Calculated properties

DFT-HSE06 gives a germanium atom occupying an aluminum lattice site next to a nitrogen atom occupying an oxygen lattice site in α-Al2O3 [R-3c] (charge +1, spin 1/2, about C1 symmetry, nucleus: O with 4 Al at 1.86 to 2.05 Å, 2.7 Å from the atom with the most spin, mean of 2 alike) a spin-up minus spin-down p occupation in the atom's PAW sphere of 0.035 electrons.
DFT-HSE06 gives N on O's site next to Sc on Hf's site in monoclinic HfO2 [P21/c] (charge -1, spin 1/2, on the O site with 4 Hf at a mean 2.20 Å, about C1 symmetry, nucleus: N with 3 Hf at 2.13 to 2.19 Å and 1 Sc at 2.53 Å, part of the defect and with the most spin) (remark: this charge is never the stable one) a spin-up minus spin-down p occupation in the atom's PAW sphere of 0.505 electrons.